{"compound": "tetragonal KNa2PO4", "space_group": "P-421c", "method": "r²SCAN", "high-frequency dielectric constant ε∞": 2.30, "min. optical phonon freq. (Γ point) [cm⁻¹]": 50, "highest zone-centre phonon wavenumber with the longitudinal-optical (LO) correction [cm⁻¹]": 1079, "average polar-mode frequency ⟨ω⟩ [cm⁻¹]": 116}
{"compound": "trigonal ZnTiN2", "space_group": "P3m1", "method": "r2SCANh", "high-frequency dielectric constant ε∞": 9.49, "min. optical phonon freq. (Γ point) [cm⁻¹]": 63, "highest zone-centre phonon wavenumber with the longitudinal-optical (LO) correction [cm⁻¹]": 762}
{"compound": "monoclinic Ga4NbO8", "space_group": "C2/m", "method": "PBEsol+U, on the structure from r2SCAN", "high-frequency dielectric constant ε∞": 4.47}
{"compound": "GdTiMoO6", "space_group": "Pna21", "method": "HSE06, on the structure from r2SCAN+U", "high-frequency dielectric constant ε∞": 5.51}
{"compound": "monoclinic Li7I8", "space_group": "Cm", "method": "r²SCAN", "high-frequency dielectric constant ε∞": 3.81}
{"compound": "triclinic Bi8Zr3Ti5O28", "space_group": "P1", "method": "r2SCANh", "high-frequency dielectric constant ε∞": 5.41, "min. optical phonon freq. (Γ point) [cm⁻¹]": 32, "highest zone-centre phonon wavenumber with the longitudinal-optical (LO) correction [cm⁻¹]": 810}
{"compound": "orthorhombic NaLi3Be2F8", "space_group": "Ima2", "method": "r²SCAN", "high-frequency dielectric constant ε∞": 1.89, "lowest optical phonon frequency [cm⁻¹]": 53, "highest zone-centre phonon wavenumber with the longitudinal-optical (LO) correction [cm⁻¹]": 969, "reciprocal effective permittivity for polarons (1/ε∞ − 1/ε0)": 0.451}
{"compound": "monoclinic NdTiTaO6", "space_group": "C2", "method": "r2SCANh", "high-frequency dielectric constant ε∞": 4.38, "min. optical phonon freq. (Γ point) [cm⁻¹]": 78, "highest zone-centre phonon wavenumber with the longitudinal-optical (LO) correction [cm⁻¹]": 822}
{"compound": "NaSmRhTaO6", "space_group": "P21/m", "method": "r²SCAN", "high-frequency dielectric constant ε∞": 6.41, "lowest optical phonon frequency [cm⁻¹]": 46, "highest zone-centre phonon wavenumber with the longitudinal-optical (LO) correction [cm⁻¹]": 924, "largest principal component of the Born dynamical charge on tantalum [e]": 10.43, "highest principal index of refraction": 2.57}
{"compound": "trigonal NiTa2O6", "space_group": "P321", "method": "HSE06, on the structure from r2SCAN+U", "high-frequency dielectric constant ε∞": 4.88}
{"compound": "Hg5Zn7S12", "space_group": "P21", "method": "r2SCANh", "high-frequency dielectric constant ε∞": 6.10, "min. optical phonon freq. (Γ point) [cm⁻¹]": 26, "highest zone-centre phonon wavenumber with the longitudinal-optical (LO) correction [cm⁻¹]": 337}
{"compound": "trigonal CaScAsF2", "space_group": "P3m1", "method": "HSEsol", "high-frequency dielectric constant ε∞": 5.47, "min. optical phonon freq. (Γ point) [cm⁻¹]": 124, "highest zone-centre phonon wavenumber with the longitudinal-optical (LO) correction [cm⁻¹]": 484, "static birefringence": 1.83, "ω_min of the polar optical modes [cm⁻¹]": 124}